First-principles data

amorphous Ga-Zn-O with Ga:Zn = 5:1, O atom (bonded to 2 Ga and 2 Zn; 2.59 Å from the defect) at an O vacancy holding two H (charge +2; as one H on metal and a hydroxyl; the missing O was bonded to 2 Ga and 1 Zn; nearest metals Ga at 1.8 Å, Ga at 2.1 Å, Zn at 2.5 Å, Ga at 2.9 Å and Ga at 3.1 Å) / r2SCAN (remark: not checked against measurements; a learned potential made the glass; without the cell's charged background, about 0.2 eV higher per unit of positive charge; with the core hole its sign may differ) / initial-state O 1s binding-energy shift (relative to its element's mean in the defect-free film): -0.17 eV / initial-state O 1s binding-energy shift (relative to the same atom without the defect): 0.43 eV
interstitial H in amorphous In-Si-Zn oxide (In:Si:Zn = 3:1:2), mean over samples / HSE06 + transition-state theory with r²SCAN prefactors (remark: a learned potential made the glass; the activation energy is too high, to judge by measurements on In-Ga-Zn oxides) / log10 of the defect's diffusivity in cm²/s (charge +1, at 100 °C): -17.5 / log10 of the defect's diffusivity in cm²/s (charge +1, at 200 °C): -14.1 / log10 of the defect's diffusivity in cm²/s (charge +1, at 300 °C): -12.0 / log10 of the defect's diffusivity in cm²/s (charge +1, at 400 °C): -10.4
aqueous oxidation of the Si-H bond of Si(CH3)3-H (a cluster model of hydrogen-rich SiC or SiCO) by HO2⁻, 3 further explicit waters, etchant at 1 mol/L, multistep oxidation / PBE0-D3(BJ)/SMD//B3LYP-D4 (remark: this method missed its lab check) / Gibbs energy barrier at 25 °C (largest rise from the reactants or any minimum reached first): 104.8 kJ/mol / log10 of the Eyring rate per bond in s⁻¹ (25 °C, 1 mol/L of etchant): -5.6
gaseous Ru(CO)3(PF3), name: tricarbonyl(trifluorophosphine)ruthenium / binary-encounter-Bethe (BEB) theory on G0W0 levels//ωB97X-D3(BJ) (remark: not checked against measurements) / peak total electron-impact ionization cross section: 20.8 Å² / electron energy at the peak of the ionization cross section: 94 eV
clean AlN(10-10), etch step CH2F2(g) → CH2 (on 1 N) + 2 F (each on 1 Al), with the surface's Al-N formed, and Al-N parted (CH2F2 breaking its C-F bond), 0.93 nm² cell / rev-vdW-DF2//r²SCAN+rVV10 (remark: not checked against measurements; crowded by its periodic images) / adsorption energy before reaction (negative if bound): -0.82 eV / reaction energy (from the separated reactants to the product): -5.34 eV
clean GaN(10-10), ordered monolayer of the sulfonic acid C6H6O3S (R-SO3H → RSO3* + H*, R = phenyl, H* on a surface anion), 2.43 molecules per nm², 2 per cell / BEEF-vdW on rev-vdW-DF2 geometries (remark: not checked against measurements) / reaction energy per molecule (from the uncoated surface and the gas, negative if favourable): -3.68 eV
trimolybdenum silicide (Mo3Si) (No. 223), freestanding [110]-oriented nanowire, 0.43 nm in diameter,, 7 atoms per repeat, as Mo5Si2 / RPBE on rescaled r²SCAN geometries (remark: functionals differ widely on its moments) / density of states at the Fermi level (broadened, with the Fermi level inside its gap): 0.0001 states/(eV atom)
amorphous In-Ga-O with In:Ga = 1:2, Ga atom (neighbours O at 1.89, 1.89, 1.91, 2.00 and 2.07 Å; nearest metal Ga at 3.08 Å; 2.56 Å from the defect) at interstitial H (charge +1; as a hydroxyl; nearest metals Ga at 2.3 Å, Ga at 2.5 Å, Ga at 2.6 Å, In at 2.8 Å and In at 2.9 Å) / r2SCAN (remark: not checked against measurements; a learned potential made the glass; without the cell's charged background, about 0.2 eV higher per unit of positive charge; with the core hole its sign may differ) / initial-state Ga 1s binding-energy shift (relative to its element's mean in the defect-free film): 0.20 eV / initial-state Ga 1s binding-energy shift (relative to the same atom without the defect): 0.51 eV
prereaction complex for the ligand exchange Hf(CH3O)2(CH3)2(g) + Al(CH3)3(g) → Hf(CH3O)(CH3)3(g) + Al(CH3O)(CH3)2(g), singlet / PW6B95-D3(BJ)//ωB97X-D3(BJ) (remark: not checked against measurements) / enthalpy at 298 K relative to the separated reactants: -84.9 kJ/mol
CO on fluorinated α-Al2O3(1-102), terminal F density 8.2 nm⁻², bridging F density 8.2 nm⁻², coverage 0.82 per nm², intact / r²SCAN+rVV10 (remark: not checked against measurements; the surface is metastable, as it has a lower form) / adsorption energy (negative if bound): -0.19 eV
gas-phase ion-pair formation e⁻ + BCl2(dmp) → BCl(dmp)⁺ + Cl⁻ + e⁻, dmp: 3-dimethylaminopropyl / CCSD(T)//ωB97X-D3(BJ) (remark: not checked against measurements) / thermochemical threshold energy at 0 K: 6.16 eV
the reaction Ni(CH2CHCH2)2* → Ni(CH2CHCH2)* + CH2CHCH2* on Si-terminated NiSi2(111) precovered with 15.6 Ni per nm², 1.15 nm² cell / rev-vdW-DF2 (remark: this method missed its lab check on clean surfaces' barriers; an earlier saddle may be higher; it binds differently on the clean surface) / energy of the transition state less that on the clean surface, both relative to the gas: 0.33 eV
non-crystalline In–Ga–Zn oxide with [In]:[Ga]:[Zn] = 2:3:1, O atom (bonded to 3 In; 2.82 Å from the defect) at an O vacancy holding one H (charge -1; as H on metal; the missing O was bonded to 2 In, 1 Ga and 1 Zn; nearest metals In at 2.1 Å, Zn at 2.1 Å, Ga at 2.3 Å, In at 2.9 Å and Ga at 3.4 Å) / r2SCAN (remark: such values missed their lab check; a learned potential made the glass; it may ionize in a larger cell; metals trap two of the electrons, and in HSE06 such forms are almost never as stable as charge +1) / quadrupole coupling C_Q of ¹⁷O: 5.57 MHz / field-gradient asymmetry η: 0.26
tetragonal strontium titanium trioxide (No. 140), substitutional Mo on the Ti site, net spin 0 μB at charge +2 and 1 μB at charge +1 / r2SCAN (remark: depends on the cell's size; may include a distortion of the host itself; from an extrapolated curve; such values missed their lab check) / relaxation energy (charge +1, from the geometry of charge +2): 0.63 eV / Huang Rhys factor (charge +1, from the geometry of charge +2): 11
elemental silicon (Si), substitutional Te impurity paired with a substitutional Sn impurity, charge +1, spin 1/2, about C3v symmetry, nucleus: Te with 3 Si at 2.62 to 2.63 Å and 1 Sn at 2.83 Å, part of the defect, 2.62 Å from the atom with the most spin / DD-PBE0 on HSE06 geometries (remark: probably depends on the cell's size; the isotropic part lacks core polarization) / isotropic ¹²⁵Te hyperfine coupling a: -2942 MHz / axial ¹²⁵Te hyperfine coupling b (A∥ = a + 2b): -12.3 MHz
amorphous In-Ga-Zn oxide (In:Ga:Zn = 1:4:1), O atom (bonded to 3 Ga; 3.19 Å from the defect) at an O vacancy holding one H (charge -1; as H on metal; the missing O was bonded to 1 In and 2 Ga; nearest metals In at 1.8 Å, Ga at 1.8 Å, Ga at 2.4 Å, Ga at 3.2 Å and Ga at 3.3 Å) / LAK on r²SCAN geometries (remark: such values missed their lab check; a learned potential made the glass; metals trap two of the electrons, and in HSE06 such forms are almost never as stable as charge +1) / quadrupole coupling C_Q of ¹⁷O: 3.39 MHz